Computed values

crystal, space group, system, experimental value, theory, remark, net magnetization [μB per atom]
titanium cobalt sulfide Ti₃CoS₆, R3, R3 atomic arrangement with 55% mixed pairs, "Ti3CoS6 (phase not stated): saturation moment per atom = 0.05 μB (saturation moment, per intercalated metal atom)", DFT-HSE06, -, 0.20
manganese cobalt aluminum germanide Mn₂Co₄AlGe, P4/mmm, +3% [001] uniaxial strain, -, MVS, -, 1.33
MnCoPt₆Ni intermetallic, Fmm2, -, -, DFT-PBEsol, -, 0.79
titanium vanadium platinum selenide TiVPt₂Se₈, P2/m, lattice fixed to that of ZrVPt₂Se₈, -, rVV10, -, 0.10
MnPt₉Au₂ intermetallic, P4/mmm, -, -, BEEF-vdW, -, 0.39
D019 WCo3, P63/mmc, +2.4% biaxial strain in the (0001) plane, -, optB86b-vdW, -, 0.18
manganese gallium sulfide Mn₂Ga₂S₅, P6₃/mmc, -, -, r2SCAN+rVV10, not the ground state, 1.11
RhCo₆Al intermetallic, P6̄m2, -, -, DFT-r2SCAN, -, 1.33
MnAg3Se4, I-42m, spins alternating (110) planes, -, DFT-HSE06, -, 0.00
TaMnIrNi, Pmmm, -, -, HSE03, -, 0.71
Li3NpSe4, Fmmm, -, -, DFT-HSE06, -, 0.25
zirconium chromium antimonide ZrCrSb, Pnma, +1.6% [010] uniaxial strain, -, DFT-HSE06, -, 0.00
CrCo5, Cmmm, on the lattice of CrRh5, -, DFT-r2SCAN, -, 2.12
uranium digermanide, Cmmm, (100)-plane biaxial strain: +4.5%, unstrained UGe2 (Cmmm): saturation moment per atom = 0.48 μB (magnetic measurement), SOGGA11, -, 0.59
Co2B, I4/mcm, at 7.5 GPa, "Co2B (Al2Cu type, I4/mcm) at ambient pressure: saturation moment per atom = 0.507 μB (bulk magnetic measurements)", HSE12s, doubtful: it relaxed to a cell whose proportions differ from the given one's by over 8%, 1.25
iron boride Fe₅B₂, Cmmm, -, -, DFT-HSE06, -, 1.84